Calculated properties

r²SCAN+rVV10 on r²SCAN geometries predicts that one impact of a neutral 15 eV He atom on pristine W(100) (incident along the normal, on a line that passes 1.21 Å from W at the top and 1.58 Å from W at the top, slab at 0 K, at the moment of the greatest force on the projectile) (remark: not checked against measurements; one trajectory, not a mean) has a potential energy referenced to the undisturbed surface and a distant projectile of 12.65 eV.
r²SCAN+rVV10 on r²SCAN geometries gives one impact of a neutral 14.3 eV Xe atom on pristine Pt(111) (incident at 45° from the normal, on a line that passes 1.84 Å from Pt at the top and 1.91 Å from Pt at the top, slab at 0 K, at the moment of the greatest force on the projectile) (remark: not checked against measurements; one trajectory, not a mean) a potential energy referenced to the undisturbed surface and a distant projectile of 4.44 eV.
r²SCAN+rVV10 on r²SCAN geometries predicts that one impact of a neutral 25 eV Ar atom on bare monoclinic HfO2(-111) (incident along the normal, aimed at a point 0.1 Å from the highest Hf atom, on a line that passes 1.69 Å from O at the top and 0.10 Å from Hf 0.9 Å below the top, slab at 0 K, at the moment of the greatest force on the projectile) (remark: not checked against measurements; one trajectory, not a mean) has a potential energy referenced to the undisturbed surface and a distant projectile of 20.46 eV.
r²SCAN+rVV10 on r²SCAN geometries predicts that one impact of a neutral 25 eV Ar atom on Si(100)-2×1 fully covered by H-Si-Si-H dimers (incident along the normal, on a line that passes 1.92 Å from Si 1.2 Å below the top and 0.14 Å from Si 2.5 Å below the top, slab at 0 K, at the moment of the greatest force on the projectile) (remark: not checked against measurements; one trajectory, not a mean) has a potential energy referenced to the undisturbed surface and a distant projectile of 13.59 eV.